DFT results

Within r2SCAN+rVV10, C13H16O4S2 in P21, no. 4 is found to have an average C Bader charge of -0.07 e, an average H Bader charge of 0.08 e, an average O Bader charge of -1.38 e and an average S Bader charge of 2.62 e.
Within r²SCAN, Li2CaTa2O7 in Pnma is found to have an average Li Bader charge of 0.90 e, an average Ca Bader charge of 1.61 e, an average Ta Bader charge of 3.02 e and an average O Bader charge of -1.35 e.
Within r2SCAN+rVV10, ordered Cs1.5Na0.5Sb in C2/c, no. 15 is found to have an average Cs Bader charge of 0.65 e, an average Na Bader charge of 0.78 e and an average Sb Bader charge of -1.36 e.
Sr3Pt2Sn3 in C2/m, no. 12 was studied in r²SCAN, where its average Sr Bader charge equals 1.38 e, its average Pt Bader charge equals -1.27 e and its average Sn Bader charge equals -0.53 e.
Mg3Au7 in C2/m was studied in r²SCAN, where its average Mg Bader charge equals 1.64 e and its average Au Bader charge equals -0.70 e.
TaCrSi in P-62m, no. 189 was studied in r²SCAN, where its average Ta Bader charge equals 1.03 e, its average Cr Bader charge equals 0.22 e and its average Si Bader charge equals -1.25 e.
Ag4Se2S in C2/m, no. 12 was studied in r²SCAN, where its average Ag Bader charge equals 0.36 e, its average Se Bader charge equals -0.33 e and its average S Bader charge equals -0.77 e.
Ta2Al3 in Fdd2 was studied in r²SCAN, where its average Ta Bader charge equals -0.02 e and its average Al Bader charge equals 0.01 e.
Within r2SCAN+rVV10, CsRbGd2S4 in P-6m2 is found to have an average Cs Bader charge of 0.78 e, an average Rb Bader charge of 0.80 e, an average Gd Bader charge of 1.94 e and an average S Bader charge of -1.37 e.
Ba2Mg12Ge7 in P-3 was studied in r²SCAN, where its average Ba Bader charge equals 1.22 e, its average Mg Bader charge equals 1.51 e and its average Ge Bader charge equals -2.94 e.
Within r²SCAN, ScPdAs in P-62m is found to have an average Sc Bader charge of 1.62 e, an average Pd Bader charge of -0.59 e and an average As Bader charge of -1.03 e.
K4ThPu3Se8 in R-3m, no. 166 was studied in r2SCAN+rVV10, where its average K Bader charge equals 0.80 e, its average Th Bader charge equals 2.23 e, its average Pu Bader charge equals 1.65 e and its average Se Bader charge equals -1.30 e.
Within r²SCAN, CaNi2Sn2 in I4/mmm, no. 139 is found to have an average Ca Bader charge of 1.43 e, an average Ni Bader charge of -0.45 e and an average Sn Bader charge of -0.27 e.
Ni4FeS4 in I-42m was studied in r²SCAN, where its average Ni Bader charge equals 0.52 e, its average Fe Bader charge equals 0.84 e and its average S Bader charge equals -0.73 e.
Within r²SCAN, MgZnIn in P63/mmc is found to have an average Mg Bader charge of 1.51 e, an average Zn Bader charge of -0.65 e and an average In Bader charge of -0.85 e.
Fe2NbTe3 in P21/m, no. 11 was studied in r2SCAN+rVV10, where its average Fe Bader charge equals 0.26 e, its average Nb Bader charge equals 1.13 e and its average Te Bader charge equals -0.55 e.
Within r²SCAN, NpB6 in Pm-3m, no. 221 is found to have an average Np Bader charge of 1.75 e and an average B Bader charge of -0.29 e.
Y8NiTe4Se3 in R-3m, no. 166 was studied in r2SCAN+rVV10, where its average Y Bader charge equals 1.66 e, its average Ni Bader charge equals -2.60 e, its average Te Bader charge equals -1.45 e and its average Se Bader charge equals -1.62 e.
PtV5Te12 in Cm, no. 8 was studied in r2SCAN+rVV10, where its average Pt Bader charge equals -0.48 e, its average V Bader charge equals 1.13 e and its average Te Bader charge equals -0.43 e.
LiZnI3 in P-1, no. 2 was studied in r2SCAN+rVV10, where its average Li Bader charge equals 0.89 e, its average Zn Bader charge equals 0.81 e and its average I Bader charge equals -0.57 e.
Within r2SCAN+rVV10, Cs3GaP2 in P21/c, no. 14 is found to have an average Cs Bader charge of 0.71 e, an average Ga Bader charge of 0.59 e and an average P Bader charge of -1.37 e.
SrPd2Bi2 in P21/m, no. 11 was studied in r2SCAN+rVV10, where its average Sr Bader charge equals 1.43 e, its average Pd Bader charge equals -0.68 e and its average Bi Bader charge equals -0.04 e.
Within r²SCAN, Fr4RhO5 in I4, no. 79 is found to have an average Fr Bader charge of 0.85 e, an average Rh Bader charge of 1.83 e and an average O Bader charge of -1.05 e.
Ti2InC in R3m, no. 160 was studied in r²SCAN, where its average Ti Bader charge equals 1.46 e, its average In Bader charge equals -0.77 e and its average C Bader charge equals -2.14 e.